formula	case	method	remark	result
gaseous Cr(CO)2⁻	quartet, anion of: dicarbonylchromium	r2SCAN-D4//ωB97X-D3(BJ)	the sextet is spin-contaminated, so the true gap may differ much; a ground state's spin is unsure	E(sextet) − E(quartet) -0.20 eV
gaseous MnH(CO)4⁺	quartet, cation of: tetracarbonylhydridomanganese	B2GP-PLYP-D3(BJ)//ωB97X-D3(BJ)	a ground state's spin is unsure	E(sextet) − E(quartet) 0.27 eV; doublet–quartet electronic energy gap (E<sub>D</sub> − E<sub>Q</sub>) 0.12 eV
gaseous W(OH)	name: hydroxotungsten	PBE0-D3(BJ)//ωB97X-D3(BJ)	a ground state's spin is unsure	E(sextet) − E(quartet) -0.32 eV
gaseous Fe(acac)2⁻	quartet, anion of: bis(acetylacetonato)iron	B2GP-PLYP-D3(BJ)//ωB97X-D3(BJ)	-	E(sextet) − E(quartet) 0.11 eV
gaseous W(PF3)2⁺	quartet, cation of: bis(trifluorophosphine)tungsten	PBE0-D3(BJ)//ωB97X-D3(BJ)	a ground state's spin is unsure	E(sextet) − E(quartet) 0.10 eV
gaseous WFCl⁻	quartet, anion of: chlorofluorotungsten	B2GP-PLYP-D3(BJ)//ωB97X-D3(BJ)	a ground state's spin is unsure	E(sextet) − E(quartet) 0.39 eV
gaseous ReO	name: rhenium monoxide	PBE0-D3(BJ)//ωB97X-D3(BJ)	a ground state's spin is unsure; lacks the spin-orbit correction	E(sextet) − E(quartet) -0.09 eV
gaseous OsF	name: osmium monofluoride	B2GP-PLYP-D3(BJ)//ωB97X-D3(BJ)	-	E(sextet) − E(quartet) 0.17 eV
gaseous FeO(OH)2⁺	quartet, cation of: dihydroxooxoiron	ωB97M-V//ωB97X-D3(BJ)	a ground state's spin is unsure; spin-contaminated	E(sextet) − E(quartet) 0.33 eV
gaseous RuBr4⁻	quartet, anion of: ruthenium tetrabromide	ωB97M-V//ωB97X-D3(BJ)	a ground state's spin is unsure	E(sextet) − E(quartet) 0.06 eV; doublet–quartet electronic energy gap (E<sub>D</sub> − E<sub>Q</sub>) 0.24 eV
gaseous WCp	name: (cyclopentadienyl)tungsten	r2SCAN-D4//ωB97X-D3(BJ)	a ground state's spin is unsure; a structure keeps a stray imaginary mode	E(sextet) − E(quartet) 0.08 eV
gaseous CoO(OH)⁺	quartet, cation of: hydroxooxocobalt	PBE0-D3(BJ)//ωB97X-D3(BJ)	a ground state's spin is unsure	E(sextet) − E(quartet) 0.13 eV
gaseous Nb(OEt)⁻	quartet, anion of: ethoxoniobium	PBE0-D3(BJ)//ωB97X-D3(BJ)	-	E(sextet) − E(quartet) 0.15 eV
gaseous RuCl(OH)⁺	quartet, cation of: chloro(hydroxo)ruthenium	B2GP-PLYP-D3(BJ)//ωB97X-D3(BJ)	-	E(sextet) − E(quartet) 0.31 eV
gaseous MnH(CO)⁻	quartet, anion of: carbonylhydridomanganese	B2GP-PLYP-D3(BJ)//ωB97X-D3(BJ)	-	E(sextet) − E(quartet) 0.09 eV
gaseous Cr(acac)2⁻	quartet, anion of: bis(acetylacetonato)chromium	ωB97M-V//ωB97X-D3(BJ)	spin-contaminated	E(sextet) − E(quartet) 0.27 eV
gaseous CoOCl2	name: dichlorooxocobalt	r2SCAN-D4//ωB97X-D3(BJ)	-	E(sextet) − E(quartet) 0.60 eV
gaseous WS⁻	quartet, anion of: tungsten monosulfide	PBE0-D3(BJ)//ωB97X-D3(BJ)	a ground state's spin is unsure	E(sextet) − E(quartet) -0.07 eV
gaseous RuCl2Br	name: bromodichlororuthenium	B2GP-PLYP-D3(BJ)//ωB97X-D3(BJ)	-	E(sextet) − E(quartet) 0.39 eV; doublet–quartet electronic energy gap (E<sub>D</sub> − E<sub>Q</sub>) 0.49 eV
gaseous Mn(MeCp)(CO)2⁺	quartet, cation of: dicarbonyl(methylcyclopentadienyl)manganese	r2SCAN-D4//ωB97X-D3(BJ)	-	E(sextet) − E(quartet) 0.82 eV
gaseous RuFCl3⁻	quartet, anion of: trichlorofluororuthenium	PBE0-D3(BJ)//ωB97X-D3(BJ)	-	E(sextet) − E(quartet) 0.39 eV
gaseous Fe(C4H6)⁻	quartet, anion of: (butadiene)iron	PBE0-D3(BJ)//ωB97X-D3(BJ)	a ground state's spin is unsure	E(sextet) − E(quartet) 0.06 eV
gaseous Mo(NtBu)⁻	quartet, anion of: (tert-butylimido)molybdenum	B2GP-PLYP-D3(BJ)//ωB97X-D3(BJ)	spin-contaminated	E(sextet) − E(quartet) 0.27 eV
gaseous RuCl3Br⁻	quartet, anion of: bromotrichlororuthenium	r2SCAN-D4//ωB97X-D3(BJ)	-	E(sextet) − E(quartet) 0.12 eV; doublet–quartet electronic energy gap (E<sub>D</sub> − E<sub>Q</sub>) 0.57 eV
gaseous RuClBr⁺	quartet, cation of: bromochlororuthenium	ωB97M-V//ωB97X-D3(BJ)	-	E(sextet) − E(quartet) 0.17 eV
gaseous MoCl2(NCMe)2⁻	quartet, anion of: bis(acetonitrile)dichloromolybdenum	B2GP-PLYP-D3(BJ)//ωB97X-D3(BJ)	a ground state's spin is unsure; the ion is at best metastable	E(sextet) − E(quartet) 0.41 eV
gaseous RuI3	name: ruthenium triiodide	B2GP-PLYP-D3(BJ)//ωB97X-D3(BJ)	-	E(sextet) − E(quartet) 0.22 eV; doublet–quartet electronic energy gap (E<sub>D</sub> − E<sub>Q</sub>) 0.28 eV
gaseous CoO(OH)2	name: dihydroxooxocobalt	r2SCAN-D4//ωB97X-D3(BJ)	-	E(sextet) − E(quartet) 0.76 eV
gaseous CoOBr2	name: dibromooxocobalt	B2GP-PLYP-D3(BJ)//ωB97X-D3(BJ)	-	E(sextet) − E(quartet) 0.05 eV
gaseous ReF3⁻	quartet, anion of: rhenium trifluoride	B2GP-PLYP-D3(BJ)//ωB97X-D3(BJ)	-	E(sextet) − E(quartet) 0.39 eV